praseodymium nickel antimonide (PrNiSb2) (space group P4/nmm), (101) facet | RPBE (remark: on (101), nearest to Ni and Pr) | barrier to splitting adsorbed CO in RPBE 2.17 eV | barrier to splitting gaseous CO in RPBE 0.90 eV | transition-state energy for splitting CO in RPBE 0.90 eV